Simulation summary

Calculations on the triclinic Rb<sub>6</sub>PbMgSc<sub>4</sub>S<sub>12</sub> (02-1) surface (space group P-1, #2) with r²SCAN yield a surface formation energy of 0.29 J/m^2.

With r²SCAN, we obtain for the (121) surface of orthorhombic zinc thiogallate (ZnGa<sub>2</sub>S<sub>4</sub>) (space group Imma, #74) a surface formation energy of 0.03 J/m^2.

Calculations on the triclinic Cs<sub>5</sub>CBr<sub>4</sub> (010) surface (space group P-1, #2) with r²SCAN yield a surface formation energy of 0.16 J/m^2.

With r²SCAN+rVV10, we obtain for the (110) surface of K2AuBi (space group Cmcm) a surface formation energy of 0.38 J/m^2.

Calculations on the (010) surface of NbV2S (space group Cmcm) with r²SCAN yield a surface formation energy of 1.90 J/m^2.

With r²SCAN, we obtain for the (10-1) surface of monoclinic gallium(III) oxide (Ga<sub>2</sub>O<sub>3</sub>) (space group Cc, #9) (remark: may be polar) a surface formation energy of 1.13 J/m^2.

With r²SCAN, we obtain for the monoclinic Sr<sub>4</sub>Y<sub>4</sub>Mn<sub>2</sub>Fe<sub>3</sub>Zr<sub>3</sub>O<sub>24</sub> (010) surface (space group P2<sub>1</sub>/c, #14) a surface formation energy of 1.18 J/m^2.

With r²SCAN, we obtain for the trigonal Ni<sub>12</sub>Al<sub>11</sub>Si (01-11) surface (space group P3, #143) (no spin) a surface formation energy of 2.04 J/m^2.

With r²SCAN, we obtain for the (100) surface of HfFe2Si2 (space group Pbcm) a surface formation energy of 2.12 J/m^2.

Calculations on the tetragonal CrRhPt<sub>2</sub> (001) surface (space group P4/mmm, #123) with r²SCAN yield a surface formation energy of 2.30 J/m^2.

Calculations on the (101) surface of VRu3Si2 (space group P4/nmm) with r²SCAN yield a surface formation energy of 2.13 J/m^2.

Calculations on the cubic Nb<sub>6</sub>NiAl (201) surface (space group Pm-3, #200) with r²SCAN yield a surface formation energy of 2.39 J/m^2.

Calculations on the (100) surface of Fe2O(O2)2 (space group I422) with r²SCAN+U yield a surface formation energy of 0.66 J/m^2.

With r²SCAN, we obtain for the tetragonal BaCu<sub>2</sub>O<sub>2</sub> (101) surface (space group I4<sub>1</sub>/amd, #141) a surface formation energy of 0.84 J/m^2.

Calculations on the tetragonal Ti<sub>2</sub>Si (101) surface (space group I4/mcm, #140) with r²SCAN yield a surface formation energy of 2.26 J/m^2.

Calculations on the cubic FeRu (310) surface (space group Pm-3m, #221) with r²SCAN yield a surface formation energy of 2.80 J/m^2.

Calculations on the tetragonal Ca<sub>2</sub>C (201) surface (space group P4<sub>2</sub>/mnm, #136) with r²SCAN yield a surface formation energy of 0.32 J/m^2.

Calculations on the tetragonal Fe<sub>2</sub>ZnGa (111) surface (space group P4/mmm, #123) with r²SCAN yield a surface formation energy of 1.55 J/m^2.

With r²SCAN, we obtain for the (100) surface of LiAsN2 (space group I-42d) (remark: may be polar) a surface formation energy of 1.74 J/m^2.

Calculations on the tetragonal Mn<sub>5</sub>Co<sub>2</sub>Al (100) surface (space group P4/mmm, #123) with r²SCAN yield a surface formation energy of 2.08 J/m^2.

Calculations on the tetragonal InGe<sub>2</sub>As (111) surface (space group I-42d, #122) with r²SCAN+rVV10 yield a surface formation energy of 0.77 J/m^2.

Calculations on the hexagonal Zr<sub>5</sub>Pt<sub>3</sub>C (11-22) surface (space group P6<sub>3</sub>/mcm, #193) with r²SCAN yield a surface formation energy of 1.85 J/m^2.

Calculations on the chalcopyrite beryllium silicon nitride (102) surface with r²SCAN yield a surface formation energy of 2.86 J/m^2.

Calculations on the rhombohedral LuScVFe<sub>3</sub> (11-20) surface (space group R3m, #160) with r²SCAN yield a surface formation energy of 2.04 J/m^2.